First-principles data

1. clean copper (111) versus OH-terminated amorphous HfO₂ (6.7 OH/nm²), initial uptake of (cyclopentadienyl)tris(dimethylamido)hafnium after the inhibitor 3-hexyne (100 Pa; a full layer wherever it stays), precursor pressure of 10 Pa: transition-state theory on rev-vdW-DF2//r2SCAN+rVV10 (no better than guessing on published processes) (remark: this method missed its lab check on sticking probabilities; first steps on ideal surfaces, not a film's selectivity; one patch of a glass that a learned potential made; this approach missed its lab check on selectivity; uptake on Cu(111) is rough) decadic logarithm of the uptake rate ratio r(Cu(111))/r(HfO₂) at 150 °C -1.6, decadic logarithm of the uptake rate ratio r(Cu(111))/r(HfO₂) at 250 °C -15.8, decadic logarithm of the uptake rate ratio r(Cu(111))/r(HfO₂) at 350 °C -2.8